Calculated properties

Q: What does PBEsol give for Rb2LiIrBr6 (P-3m1) (+1.2% biaxial strain in the (11-20) plane)?
A: The lowest zone-centre optic mode frequency (negative when imaginary) is 21.16 cm-1, the average ε∞ is 3.536 and the long-wavelength index of refraction (isotropic average) is 1.881.

Task: estimate the r2SCAN result for MgInAlTe4 (#82) (uniaxial strain ∥ [100]: +1%).
Answer: lattice parameter c 12.30 angstrom, density ρ 4.663 g/cm³, mean NN distance 2.689 angstrom, minimum distance from Te to its nearest neighbors 2.637 angstrom, d_max from Te to its first coordination shell 2.820 angstrom and mean transverse normal strain -0.330 %

Q: What does r2SCAN+SOC give for Sr8PtAu (C2/m)?
A: The D(E) averaged from about 0.4 eV below to about 0.4 eV above EF is 0.872 states/eV per atom.

Q: What does HSEsol give for β-TeO3 (at a pressure of 4 GPa)?
A: The calculated direct band gap is 3.112 eV.

Q: What does HISS give for Ba3SrAsBiO (Imm2)?
A: The longitudinal wave velocity of the polycrystalline aggregate is 3.522 km/s, the aggregate shear-wave velocity VS is 2.038 km/s and the Debye temperature from elastic wave velocities is 208.4 K.

Q: What does QSGW give for α-AgGaO2 (#166) (uniaxial strain ∥ [11-20]: -1%)?
A: The calculated direct band gap is 4.305 eV.
Measurements on unstrained AgGaO2 (β, Pna21) find a band gap of 2.1 eV.

Q: What does PBEsol give for V4In3 (P6/mmm) (remark: not the ground state; doubtful)?
A: The density ρ is 7.652 g/cm³, the cell length a is 5.412 angstrom, the lattice parameter c is 4.689 angstrom and the average V-site bond length (first coordination sphere) is 2.975 angstrom.

Q: What does HSE06 give for TiAuIn (F-43m)?
A: The calculated direct band gap is 1.161 eV.

Task: estimate the r2SCAN result for BaSrMo2O8 (#6) (+1.6% (100) biaxial strain, out-of-plane dimension fixed).
Answer: lowest zone-centre optic mode frequency (negative when imaginary) 41.23 cm-1

Q: What does HSE06 give for BeZn2CdTe4 (#6)?
A: The mean Be-site bond distance (CN = 4) is 2.492 angstrom.

Task: estimate the MACE-MPA-0 (machine-learned potential) result for BiAuF6 (#225).
Answer: lowest zone-centre optic mode frequency (negative when imaginary) 45.85 cm-1

Q: What does PET-OMat-S (machine-learned potential) give for SrAg2SiS4 (I222)?
A: The lowest zone-centre optic mode frequency (negative when imaginary) is 47.20 cm-1.

Q: What does r2SCAN+SOC give for SrPdCu2 (#166)?
A: The Fermi velocity averaged over the Fermi surface is 6.724 10⁵ m/s.

Task: estimate the HSE12s result for Cs2PbCl2At2 (#139) (at a pressure of 6 GPa).
Answer: lowest zone-centre optic mode frequency (negative when imaginary) 22.89 cm-1

Task: estimate the PBEsol result for Ag2SnGeBr6 (#146) (uniaxial strain ∥ [0001]: -1.5%).
Answer: atomic volume 29 Å3/atom

Task: estimate the HISS result for Cd3HgZn2Te6 (#8) (biaxial ε∥ = +2%, (100) plane).
Answer: atomic volume 33 Å3/atom